At the r²SCAN ΔSCF on r²SCAN+rVV10 geometries level, a surface In atom (bonded to 3 As, and to 2 F of the adsorbate; 2.4 Å below the adsorbate-free surface's top heavy atom) beside reacted ClF3 (split into Cl (on As and In), F (on Ga), F (on In) and F (on Ga and In)) on clean (110) surface of In0.5Ga0.5As (coverage 0.69 per nm²) (remark: its lab check passed, but had no case like this; the alloy is an ordered stand-in; other products may be lower) shows a core-level In 3d5/2 binding-energy shift (relative to the substrate's own line) of 0.23 eV, an initial-state part of the In 3d5/2 shift (relative to the substrate's own line) of -0.14 eV and a final-state (screening) part of the In 3d5/2 shift (relative to the substrate's own line) of 0.37 eV.
According to HSE06 ΔSCF on r²SCAN+rVV10 geometries, an In atom (in C2H6In; bonded to 2 C, and to P and In of the surface) of reacted InMe3 (split into C2H6In (on In and P) and CH3 (on P)) on bare InP(110) (coverage 0.68 per nm²) (remark: not checked against measurements; other products may be lower) has a core-level In 3d5/2 binding-energy shift (relative to In bonded to 3 C in gaseous InMe3) of -2.07 eV.
According to HSE06 ΔSCF on r²SCAN+rVV10 geometries, a surface In atom (bonded to 3 As, and to C of the adsorbate; 0.1 Å below the adsorbate-free surface's top heavy atom) beside the adsorbed product of the step InMe3 → InMe2* + Me* on clean (110) surface of InAs (coverage 0.64 per nm²) (remark: its lab check passed, but had no case like this; the product may have lower forms) has a core-level In 3d5/2 binding-energy shift (relative to the substrate's own line) of -0.35 eV.
At the HSE06 ΔSCF on r²SCAN+rVV10 geometries level, an In atom (in C2H6InO3; bonded to 2 C, and to 2 O of the surface) of the adsorbed product of the step O-InMe2* + O3 → O-InMe(CH2-OOOH)* (earlier: InMe3 binds at O-H and loses Me as CH4) on bixbyite-phase In2O3(111) after hydroxylation, with 3.4 OH/nm² in bridging positions (coverage 0.56 per nm²) (remark: not checked against measurements; the product may have lower forms) shows a core-level In 3d5/2 binding-energy shift (relative to In bonded to 3 C in gaseous InMe3) of -1.24 eV.